Simulation summary

Compound  Symmetry  System  Method  Remark  Result
bare θ-TaN(0001), ending in Ta  -  ordered monolayer of the carboxylic acid C13H26O2 (R-COOH → RCOO* + ½ H2, R = dodecyl), 3.84 molecules per nm², 2 per cell  rev-vdW-DF2  this kind of calculation missed its lab check; such tilts were far too large; a carboxylate has bent over, and binds through its carbon too  average cant angle of the tails, measured from the surface normal 47 deg
Si-O scission of Si(C(CH3)3)(OH)2-OSiH3 by HF, aqueous phase, low-k or silane-monolayer cluster model  -  3 additional explicit water molecules, 1 M etchant, associative mechanism  ωB97M-V/SMD//B3LYP-D4  this method missed its lab check  electronic energy of the reactant complex relative to the isolated reactants -36.0 kJ/mol; relative electronic energy of TS1 (Si–F formation and H transfer, separated reactants set to zero) 11.5 kJ/mol; E_el(INT1, adduct) − E_el(separated reactants) -1.6 kJ/mol; electronic energy change from the isolated reactants to transition state 2 (hydrogen transfer) -0.8 kJ/mol; relative electronic energy of the second intermediate (adduct, separated reactants set to zero) -10.5 kJ/mol; electronic energy of the third transition state (Si–O bond breaking) with respect to the separated reactants -9.0 kJ/mol
gas-phase dissociative ionization e⁻ + As(NH2)(NHtBu)2 → As(NH2)(NHtBu) + NHtBu⁺ (rearranged) + 2 e⁻  -  -  ωB97M-V//ωB97X-D3(BJ)  not checked against measurements  E_th (thermochemical, 0 K) 7.68 eV
AlN  -  hafnium substitutional on aluminum adjacent to a lithium substitutional on aluminum, charge 0, spin 1/2, about C1 symmetry, nucleus: Hf with 5 N at 1.97 to 2.81 Å, part of the defect, 4.45 Å from the atom with the most spin  PBEsol on HSE06 geometries  the isotropic part lacks core polarization  ¹⁷⁷Hf Fermi contact hyperfine interaction -0.85 MHz; ¹⁷⁷Hf dipolar HFC A_dip (A∥ = A_iso + 2A_dip) 0.79 MHz
bare Cu(100)  -  ordered monolayer of the carboxylic acid C12H22O2 (R-COOH → RCOO* + ½ H2, R = undec-10-enyl)  BEEF-vdW on rev-vdW-DF2 geometries  not checked against measurements; a small difference, which magnifies errors  reaction energy per additional molecule as coverage goes from 3.94 to 4.51 nm⁻² (negative if favourable) -2.6 eV; reaction energy per additional molecule as coverage goes from 4.51 to 5.26 nm⁻² (negative if favourable) 0.4 eV
bare Au(111)  -  band of the rock of CH3 bonded to N (mixed with the antisymmetric N-C stretch of CH3 bonded to N; the 4th highest in wavenumber of 4 such; one mode per cell) at the reacting site after the step SiMe3(NMe2) → SiMe3* + NMe2*, 1.2 nm² cell  DFT-PBEsol  not checked against measurements; the real surface's full reconstruction is left out; the product may have lower forms  IR intensity per cell with the field normal to the surface 0.0 km/mol
a-Ga-Zn-O (cation ratio Ga:Zn = 1:5)  -  Zn atom (bonded to 5 O; 3.38 Å from the defect) at an O vacancy with one H 2.3 Å away (charge -1; as H on metal; the missing O was bonded to 1 Ga and 3 Zn; the metals nearest to the vacant site are Zn at 1.3 Å, Ga at 1.5 Å, Zn at 2.0 Å, Zn at 2.4 Å and Zn at 3.5 Å)  DFT (r2SCAN)  such values missed their lab check; a learned potential made the glass; metals trap two of the electrons, and in HSE06 such forms are almost never as stable as charge +1  ⁶⁷Zn NMR quadrupolar coupling parameter C_Q -14.9 MHz; quadrupolar asymmetry 0.41
interstitial O near the interface of monoclinic HfO2(001) on amorphous SiO2  -  2.3 Å into the monoclinic HfO2 from interface 2, bonded to 3 Hf at charge 0, bonded to 3 Hf at charge -2, Fermi level at the VBM of monoclinic HfO2, against O2 molecules  hybrid DFT (HSE06)  one site in one model; the defect moves or rebonds away from this site; its depth differs with its charge; not checked against measurements  defect formation energy E_f for q = -2 5.35 eV
beta-N4Si3  -  oxygen substitutional on nitrogen adjacent to oxygen at an interstitial site, N site with Si coordination number 3 and average bond distance 1.74 Å, supercell moment 1 μB for charge -2, 0 μB for charge -3  DFT (r2SCAN)  one charge is never the lowest (negative U)  mass-weighted displacement ΔQ between charge states -2 and -3 5.32 amu^½ Å; largest shift in atomic position between the relaxed -2 and -3 charge states 0.98 Å
barium and molybdenum co-doped HfO2, monoclinic P21/c polymorph, 3.12% and 3.12% of cation sites respectively  -  fully relaxed, single Hf30BaMoO64 SQS  hybrid DFT (HSE06)  not checked against measurements  smallest of the three pseudocubic lattice parameters 5.154 Å; intermediate pseudocubic lattice parameter 5.193 Å; max(a_pc, b_pc, c_pc) 5.320 Å
Mn at the symmetric [1-210] tilt grain boundary with (20-21) boundary plane in hcp Ru  -  Γ = 1/0.72 atoms/nm²  DFT (r2SCAN)  this method missed its lab check  E_seg,min (from a bulk Ru substitutional site, negative if bound) -0.41 eV
GaN  -  aluminum substitutional on gallium adjacent to a gallium monovacancy, charge -2, C1 symmetry, local vibrational mode: the 3rd highest of 5 found about its light atoms, in a phonon gap  DFT (r2SCAN)  -  mode kinetic energy fraction on N at 1.80 Å from the defect's Al 0.35; KE(defect Al)/KE(mode) 0.27; squared amplitude of the normalized mass-weighted eigenvector on a nearby Ga atom (larger value of 2 such atoms) 0.09; fractional contribution of a nearby gallium atom to the kinetic energy of the mode (lesser of 2 such contributions) 0.08; kinetic energy distribution (KED) fraction for one nitrogen atom in the vicinity of the defect 0.03; mode kinetic energy fraction on N at 1.91 Å from the defect's Al 0.02
freestanding nanosheet of polar Pmn2_1-phase HfO2 with (101) faces and 6 cation layers  -  indices based on a 3.4 × 5.1 × 3.8 Å cell, 1 H2O uptake on each face per 26 Å² cell, faces named relative to the as-cut polar direction  r2SCAN+rVV10  not checked against measurements; the film left that phase as it relaxed, and what it became depends on the search  mean cation q_Bader (cation layer 1 from the +P face) 2.63 e; mean cation q_Bader (cation layer 2 from the +P face) 2.66 e; mean cation q_Bader (cation layer 3 from the +P face) 2.67 e; mean cation q_Bader (cation layer 4 from the +P face) 2.67 e; mean cation q_Bader (cation layer 5 from the +P face) 2.66 e; mean cation q_Bader (cation layer 6 from the +P face) 2.64 e
alpha-Al2O3  R-3c  silicon substitutional on aluminum adjacent to an yttrium substitutional on aluminum, q = +1  DFT (r2SCAN)  such values missed their lab check, which had only other elements  initial-state Al 2p core-level binding-energy shift relative to the perfect crystal, averaged over 2 atoms 2.9 Å from the defect center 0.43 eV; initial-state Al 2p core-level binding-energy shift relative to the perfect crystal, averaged over 3 atoms 3.0 Å from the defect center 0.36 eV
a-Ga-Zn-O (cation ratio Ga:Zn = 5:1)  -  O atom (bonded to 3 Ga; 3.78 Å from the defect) at an O vacancy (charge +2; the missing O was bonded to 3 Ga; nearest metals Ga at 2.3 Å, Ga at 2.3 Å, Ga at 2.9 Å, Ga at 3.0 Å and Zn at 3.3 Å)  DFT (r2SCAN)  not checked against measurements; a learned potential made the glass; includes a lasting rearrangement of the glass; without the cell's charged background, about 0.2 eV higher per unit of positive charge; with the core hole its sign may differ  O 1s BE shift (initial state only) vs. mean O BE of the defect-free film -0.19 eV; O 1s binding energy shift in the initial-state approximation, relative to the same atom without the defect -0.01 eV
amorphous In-Ga oxide (In:Ga = 2:1)  -  O atom (neighbours Ga at 1.93 Å (which has 6 O), Ga at 2.02 Å (5 O), In at 2.22 Å (6 O), In at 2.23 Å (6 O); 3.0 Å from the defect) at an O vacancy (charge +2; the missing O was bonded to 2 In and 1 Ga; nearest metals Ga at 2.0 Å, In at 2.2 Å, In at 2.6 Å, In at 3.0 Å and Ga at 3.4 Å), 1 eV broadening, energy scale calibrated to ZnO's measured peak  r2SCAN with half a core hole  such values missed their lab check; a learned potential made the glass  oxygen K-edge photoabsorption onset (defined by σ reaching 0.25 Mb) 531.80 eV; spectral centroid E_c of the oxygen K-edge absorption in the range 528 to 548 eV 539.07 eV; energy position of peak 1 of 3 in the O K-edge X-ray absorption near-edge structure 533.2 eV; O K-edge XAS peak position (peak 2 of 3) 534.8 eV; O K-edge absorption peak energy (3rd of 3 peaks) 540.5 eV
Sc2O3 in non-crystalline form  -  one triplet O2 molecule, closest guest–host pair O···Sc at 2.22 Å, in one cell's bottleneck centred 1.57 Å from the nearest atom of the glass without the guest  r2SCAN+rVV10  not checked against measurements; a learned potential made the glass; bonds of the glass change; the search can miss sites where the gas takes an electron or reacts; for the intact gas, which may also react with the glass; what the saddle joins is unconfirmed; the gas is partly an ion, which semilocal DFT favours; some of the gas's spin passes to the glass; a lower path may be missing; the top is approximate, as no saddle converged  activation energy for permeation, from the gas phase to the top of the easiest path through the glass 3.48 eV; migration energy E_m (deepest site to the peak of the lowest-barrier path across the glass) 1.75 eV; ZPVE contribution to the permeation energy barrier 0.04 eV
cubic SZn  -  silver substitutional on zinc, spin magnetic moments of 1 and 0 μB in charge states 0 and -1, respectively  DFT (r2SCAN)  -  mass-weighted displacement ΔQ between charge states 0 and -1 1.61 amu^½ Å; largest shift in atomic position between the relaxed 0 and -1 charge states 0.07 Å
uncovered (110) face of molybdenum  -  band of the antisymmetric C-H stretch of CH3 bonded to O (2 modes per cell) at the reacting site before the step OMe* → H2C=O* + H* (earlier: OMe is adsorbed alone), cell area 1.1 nm²  DFT-PBEsol  not checked against measurements  IR intensity per cell with the field normal to the surface 0.0 km/mol
hexagonal La2O3  P-3m1  germanium substitutional on lanthanum, spin magnetic moments of 0 and 1 μB in charge states +1 and 0, respectively  hybrid DFT (HSE06)  one charge is never the lowest (negative U); from an extrapolated curve; such values missed their lab check  ΔE_rel at q = 0, initial geometry q = +1 1.59 eV; S (q = 0, from the q = +1 geometry) 47
a-Ga-Zn-O (cation ratio Ga:Zn = 2:1)  -  Ga atom (bonded to 5 O; 3.58 Å from the defect) at interstitial H (charge -1; as H on metal; nearest metals Ga at 1.5 Å, Ga at 3.3 Å, Zn at 3.3 Å, Ga at 3.3 Å and Ga at 3.4 Å)  HSE06 on r2SCAN geometries  such values missed their lab check; a learned potential made the glass; usually not the lowest form at this charge; includes a lasting rearrangement of the glass  ⁷¹Ga quadrupole coupling constant (C_Q) 14.5 MHz
bare TiO2(110) (rutile)  -  recoil ejection of O from the surface, O sitting 1.11 Å below the top atom, 3-fold coordinated to substrate Ti, one run after a 11.02 eV kick straight out along the normal, lateral cell area 1.15 nm², 0 K  r2SCAN molecular dynamics  -  PE gain (t = 4.73 fs) 0.80 eV; PE gain (t = 9.81 fs) 3.08 eV; PE gain (t = 14.77 fs) 5.38 eV; PE gain (t = 22.36 fs) 7.46 eV; PE gain (t = 31.95 fs) 8.52 eV; PE gain (t = 43.61 fs) 9.08 eV
Sn_6 on Si(100)-(2×1) fully terminated by H at one H per dimer atom  -  lowest-lying isomer found, unreacted with the support  r2SCAN+rVV10  this method missed its lab check  per-atom atomisation energy of the adsorbed cluster into gas-phase atoms, leaving the clean slab 2.77 eV
cubic O3Y2  -  hafnium substitutional on yttrium adjacent to the oxygen self-interstitial, lowest-energy configuration for each charge state  hybrid DFT (HSE06)  not checked against measurements  shift of the defect formation energy on -1.5% hydrostatic volume change, q = +1, Fermi level pinned at the valence band maximum 2 meV; shift of the defect formation energy on +1.5% hydrostatic volume change, q = +1, Fermi level pinned at the valence band maximum -1 meV; change in defect formation energy at -2% biaxial strain in the (001) plane, most favorable orientation, charge state +1, Fermi level at the VBM -35 meV; change in defect formation energy at +2% biaxial strain in the (001) plane, most favorable orientation, charge state +1, Fermi level at the VBM -20 meV; change in defect formation energy at -1% strain under uniaxial stress along [110] for charge state +1, most favorable orientation, Fermi level at the VBM -39 meV; change in defect formation energy at +1% strain under uniaxial stress along [110] for charge state +1, most favorable orientation, Fermi level at the VBM -52 meV